{"formula": "non-crystalline Si3N4 with 4.3 surface NH2 and 4.3 surface NH per square nanometer", "case": "reaction N-[C3H7Cl2Si]* + MoO2Cl2 → N-MoOCl2(O[C3H7Cl2Si])* at a full inhibitor layer of trichloro(propyl)silane (bound by Si(nPr)Cl3 + H* → SiC3H7Cl2* + HCl; 2.6 per nm²), surface cell area 1.16 nm², p = 10 Pa", "xc": "transition-state theory on optB88-vdW//r2SCAN+rVV10", "remark": "not checked against measurements; its edge-sharing tetrahedra may be unusually reactive; one patch of a glass that a learned potential made; the product can fall back, so it assumes a further step that takes 1 s; the slab has a lower form; the top may be a constrained point on the way into the layer; with estimated vibrations", "log10 of the net turnover frequency in s⁻¹ at 250 °C, neglecting competing reactions": -18.0, "log10 of the net turnover frequency in s⁻¹ at 400 °C, neglecting competing reactions": -14.1, "log10 of the net turnover frequency in s⁻¹ at 550 °C, neglecting competing reactions": -12.3}
{"formula": "amorphous SiO2 with 4.1 OH/nm²", "case": "reaction [C2H3O2]* + Hf(MeCp)2Me2 → Me* + [C2H3O2]Hf(MeCp)2Me (Hf(MeCp)2Me2 = dimethylbis(methylcyclopentadienyl)hafnium) at a full inhibitor layer of acetic acid (bound by AcOH + OH* → C2H3O2* + H2O; 3.4 per nm²), less one molecule per cell,, surface cell area 1.45 nm², p = 10 Pa", "xc": "transition-state theory on optB88-vdW//r2SCAN+rVV10", "remark": "not checked against measurements; from a constrained structure, not a true saddle; one patch of a glass that a learned potential made; the slab has a lower form; with estimated vibrations", "log10 of the net turnover frequency in s⁻¹ at 150 °C, neglecting competing reactions": -6.3, "log10 of the net turnover frequency in s⁻¹ at 250 °C, neglecting competing reactions": -5.7, "log10 of the net turnover frequency in s⁻¹ at 350 °C, neglecting competing reactions": -5.3}
{"formula": "W (110), bare", "case": "reaction [C6H5N]H* + Ta(NMe2)5 → [C6H5N]Ta(NMe2)4* + HNMe2 (Ta(NMe2)5 = pentakis(dimethylamido)tantalum) at a full inhibitor layer of aniline (bound by aniline → C6H6N* + ½ H2; 2.0 per nm²), surface cell area 1.48 nm², p = 10 Pa", "xc": "transition-state theory on rev-vdW-DF2//r2SCAN+rVV10", "remark": "not checked against measurements; an unconfirmed saddle; with estimated vibrations", "log10 of the net turnover frequency in s⁻¹ at 150 °C, neglecting competing reactions": -3.7, "log10 of the net turnover frequency in s⁻¹ at 250 °C, neglecting competing reactions": -4.2, "log10 of the net turnover frequency in s⁻¹ at 350 °C, neglecting competing reactions": -4.5}
{"formula": "amorphous Al2O3 with 7.2 OH/nm²", "case": "reaction O-H* + HfCp2Me2 → O-Hf(C5H5)2Me* + CH4 (HfCp2Me2 = bis(cyclopentadienyl)dimethylhafnium), surface cell area 1.11 nm², p = 10 Pa", "xc": "transition-state theory on rev-vdW-DF2//r2SCAN+rVV10", "remark": "this method missed its lab check on sticking probabilities; includes a surface proton's move; one patch of a glass that a learned potential made; the slab has a lower form", "log10 of the net turnover frequency in s⁻¹ at 150 °C, neglecting competing reactions": 3.8, "log10 of the net turnover frequency in s⁻¹ at 250 °C, neglecting competing reactions": 2.8, "log10 of the net turnover frequency in s⁻¹ at 350 °C, neglecting competing reactions": 1.9, "log10 of the net turnover frequency in s⁻¹ at 450 °C, neglecting competing reactions": 1.3}
{"formula": "amorphous HfO2 with 6.7 OH/nm²", "case": "reaction SiH3Me → SiH2Me* + H* (SiH3Me = methylsilane), surface cell area 1.19 nm², p = 10 Pa", "xc": "transition-state theory on rev-vdW-DF2//r2SCAN+rVV10", "remark": "this method missed its lab check on sticking probabilities; one patch of a glass that a learned potential made; the product can fall back, so it assumes a further step that takes 1 s; the product is barely a minimum; with estimated vibrations", "log10 of the net turnover frequency in s⁻¹ at 150 °C, neglecting competing reactions": -18.7, "log10 of the net turnover frequency in s⁻¹ at 250 °C, neglecting competing reactions": -17.7, "log10 of the net turnover frequency in s⁻¹ at 350 °C, neglecting competing reactions": -17.1, "log10 of the net turnover frequency in s⁻¹ at 450 °C, neglecting competing reactions": -16.6}
{"formula": "Ru (0001), bare", "case": "reaction SiMe3Cl → C3H8ClSi* + H* (by C-H scission; SiMe3Cl = chlorotrimethylsilane), surface cell area 1.01 nm², p = 10 Pa", "xc": "transition-state theory on optB88-vdW//r2SCAN+rVV10", "remark": "r2SCAN+rVV10 missed its lab check on sticking probabilities; assumes that the H is carried off", "log10 of the net turnover frequency in s⁻¹ at 150 °C, neglecting competing reactions": 2.0, "log10 of the net turnover frequency in s⁻¹ at 250 °C, neglecting competing reactions": 1.7, "log10 of the net turnover frequency in s⁻¹ at 350 °C, neglecting competing reactions": 1.6, "log10 of the net turnover frequency in s⁻¹ at 450 °C, neglecting competing reactions": 1.5}